Computed values

HSE06 hybrid DFT run on wurtzite BeO [P63mc], interstitial K (remark: the guest may have taken a host atom's site; this charge state isn't settled) finished: r_min(K–O), charge state q = -3 = 2.13 Å